Formula & System & Method & Remark & BE(O 1s) relative to E_vac of the surface prior to adsorption (single-line experimental calibration) [eV] \\
\hline
hydroxylated h-La2O3(0001) with 10.0 OH nm⁻² & surface O atom (bonded to 5 La; 3.3 Å below the adsorbate-free surface's top heavy atom) beside the adsorbed product of the step O-Zr(NEtMe)3* + H2O → O-Zr(NEtMe)2(OH)* + HNEtMe (earlier: Zr(NEtMe)4 binds at O-H and loses NEtMe as HNEtMe), areal coverage of 0.83 per square nanometer & PBEsol ΔSCF on r2SCAN+rVV10 geometries & its lab check passed, but had no case like this; one of several forms of this termination; the surface is metastable, as it has a lower form; the product may have lower forms; a little less sure, as it converged slowly & 531.90 \\